DFT results

crystal  symmetry  case  method  remark  result
AuPb₂I₇  P1̄  -  r2SCAN and r2SCAN+rVV10  -  high-frequency dielectric constant 7.84; phonon contribution to the static permittivity 14.2; optical refractive index 2.80; birefringence Δn 0.996; sub-bandgap reflectance 0.224; α_e 63.7 Å³ per formula unit
C15 Laves phase BaPd2  Fd-3m  -  r2SCAN  -  ω_max 184 cm-1; average phonon frequency ⟨ω⟩ 101 cm-1; θ_D (from mean phonon frequency) 194 K; widest phononic band gap 0 cm-1; vibrational energy at 0 K 18.8 meV per atom; constant-volume specific heat capacity at 298 K 0.209 J g⁻¹ K⁻¹
Li₄BH₁₀N₃  I2₁3  -  r2SCAN  signs depend on the cell's orientation  piezoelectric constant e14 -0.04 C/m²
CoGe2F6  C2/c  -  r2SCAN+U  -  energy above the ground-state hull 113 meV per atom; density ρ 3.97 g/cc
CaSrP₂  P6̄2m  electrons in the conduction band  r2SCAN + SOC  The undoped crystal's own electrons and holes change the coefficient by 10 μV/K or more up to 10¹⁹ per cm³ at 900 K, and the second set's often at heavier doping and lower temperature too. Those values hang on the gap, and on giving electrons and holes the same relaxation time. r2SCAN usually makes a gap too narrow. HSE06 gives these bands a gap of 1.11 eV  thermoelectric power (TEP) at 600 K with doping of 1e+18 per cubic centimetre -657 μV/K; thermoelectric power (TEP) at 600 K with doping of 1e+19 per cubic centimetre -466 μV/K; thermoelectric power (TEP) at 600 K with doping of 1e+20 per cubic centimetre -281 μV/K; thermoelectric power (TEP) at 600 K with doping of 1e+21 per cubic centimetre -114 μV/K
ZnCu₂Zr  Fm3̄m  -  r2SCAN  -  electron-phonon interaction constant λ_el-ph 0.34; relative contribution of the three lowest phonon branches to λ 65 %; superconducting T_c 0.00 K; anisotropic superconducting transition temperature 0.00 K; renormalized Sommerfeld coefficient γ_0(1 + λ_ep) 3.9 mJ/(K² mol of formula units); sum of the spin-up and spin-down DOS at the Fermi energy 0.31 per eV per atom
CaRh2Ge2  I4/mmm  electrons  HSE06 + SOC  -  thermoelectric power (TEP) at 300 K with doping of 1e+18 per cubic centimetre 0 μV/K; thermoelectric power (TEP) at 300 K with doping of 1e+19 per cubic centimetre 0 μV/K; thermoelectric power (TEP) at 300 K with doping of 1e+20 per cubic centimetre 0 μV/K; thermoelectric power (TEP) at 300 K with doping of 1e+21 per cubic centimetre 1 μV/K
AgInO₅Se  C2/c  electrons in the conduction band  r2SCAN + SOC  -  thermoelectric power (TEP) at 300 K with doping of 1e+18 per cubic centimetre -357 μV/K; thermoelectric power (TEP) at 300 K with doping of 1e+19 per cubic centimetre -172 μV/K; thermoelectric power (TEP) at 300 K with doping of 1e+20 per cubic centimetre -49 μV/K
Mo₃Te₂Se₂S₂  P3m1  -  r2SCAN + SOC  The undoped crystal's own electrons and holes change the coefficient by 10 μV/K or more up to 10²⁰ per cm³ at 300 K, up to 10²¹ at 600 K and up to 10²¹ at 900 K, and the second set's often at heavier doping and lower temperature too. Those values hang on the overlap, and on giving electrons and holes the same relaxation time. r2SCAN can close a real gap. HSE06 gives these bands no gap  a-axis electrical conductivity per relaxation time σ/τ of the undoped material at 300 K 11 ×10¹⁸ per Ω m s; a-axis electrical conductivity per relaxation time σ/τ of the undoped material at 600 K 15 ×10¹⁸ per Ω m s; a-axis electrical conductivity per relaxation time σ/τ of the undoped material at 900 K 19 ×10¹⁸ per Ω m s
cubic perovskite SnCsCl₃  -  -  HSE06 + SOC  -  undoped conductivity σ divided by scattering time τ at 600 K 0.00062 ×10¹⁸ per Ω m s; undoped conductivity σ divided by scattering time τ at 900 K 0.016 ×10¹⁸ per Ω m s
AgMgGaSe3  Cm  holes  HSE06 + SOC  -  thermoelectric power (TEP) at 600 K with doping of 1e+18 per cubic centimetre 647 μV/K; thermoelectric power (TEP) at 600 K with doping of 1e+19 per cubic centimetre 448 μV/K; thermoelectric power (TEP) at 600 K with doping of 1e+20 per cubic centimetre 252 μV/K; thermoelectric power (TEP) at 600 K with doping of 1e+21 per cubic centimetre 74 μV/K
CuBiOTe  P4/nmm  -  r2SCAN  -  wavenumber shift per unit pressure of the highest-lying mode 6.9 cm-1/GPa; Grueneisen coefficient of the highest-lying vibrational mode 1.38; lowest mode gamma of vibrations at 50 cm-1 or higher 0.97; bulk modulus of elasticity 75 GPa